Simulation summary

| formula | case | theory | remark | result |
|---|---|---|---|---|
| Sn(OH)3–OIn(OH)2(H2O) model cluster of an In-, Ga-, Zn- or Sn-containing oxide (e.g. IGZO, ITO) undergoing Sn–O bond cleavage by HF2⁻ in water | extra explicit waters: 3, etchant: 1 M, path: new group binds to the metal first | LC-ωPBE-D3(BJ)/SMD//B3LYP-D4 | this method missed its lab check; the metal has fewer neighbors than in many solids, so may react far more easily than its film; the metal may hold too few waters; ωB97M-V's barriers on metals are below measured ones; forms with a further bridge, which can be much lower, were left out | ΔG‡(25 °C, largest rise from reactants or any earlier minimum) 69.5 kJ/mol; log10 of the reaction rate per bond in 1/s from the Eyring equation at 25 °C with 1 M etchant 0.6 |
| gaseous MoCp(CO)3 | name: tricarbonyl(cyclopentadienyl)molybdenum | binary-encounter-Bethe (BEB) theory on G0W0 levels//ωB97X-D3(BJ) | not checked against measurements | total electron ionization cross section at 50 eV 24.9 Å²; total electron ionization cross section at 70 eV 26.7 Å²; total electron ionization cross section at 100 eV 26.3 Å²; total electron ionization cross section at 200 eV 21.4 Å²; total electron ionization cross section at 500 eV 12.8 Å²; total electron ionization cross section at 1000 eV 7.83 Å² |
| alpha-cristobalite SiO2 (101) surface carrying 4.9 × 10¹⁴ single silanols/cm² | band of the Si-O stretch of O bonded to Hf and Si (mixed with the Hf-O stretch of O bonded to Hf and Si; one mode per cell) at the reacting site before the step O-HfCl3* + H2O2 → O-HfCl2(OOH)* + HCl (earlier: HfCl4 binds at O-H and loses Cl as HCl), in-plane cell area of 1.6 nm² | HSE06-D3(BJ) | not checked against measurements | integrated IR absorption intensity per cell, polarised along the surface normal 350 km/mol |
| single molybdenum adatom on gold (111) subjected to 1.5% in-plane biaxial compression | - | RPBE | the same calculation in r2SCAN+rVV10 missed its lab check on metal adatoms; the adatom is metastable, as it's lower once it enters or rearranges the surface | adatom adsorption energy E_ads (gas-phase atom as zero, negative if bound) -1.965 eV |